Computed values

DFT (PBEsol) gives NiAu$_{7}$ in Fm$\bar{3}$m a V/N of 16 Å³ per atom.